First-principles data

Task: estimate the LDA result for WSSe bilayer in the midpoint stacking of AbA BcB and AbA CaC, layers Se-W-S (lower) and S-W-Se (upper) counted from the bottom (out-of-plane pressure of 1 GPa, stacking labeled bottom to top, anions in uppercase) (remark: not checked against measurements).
Answer: ΔE (ΔH under pressure) vs. AbA BcB stacking 26.57 meV per unit cell and interlayer separation measured between the facing planes of atoms 2.912 angstrom

Q: What does HSE06-D3(BJ) on r²SCAN+rVV10 geometries give for MoSSe bilayer in the midpoint stacking of AbA BcB and AbA CaC, layers Se-Mo-S (lower) and S-Mo-Se (upper) counted from the bottom (out-of-plane pressure of 1 GPa, stacking labeled bottom to top, anions in uppercase) (remark: not checked against measurements; sensitive to the layer spacing, which this method didn't relax)?
A: The ΔE (ΔH under pressure) vs. AbA BcB stacking is 31.80 meV per unit cell.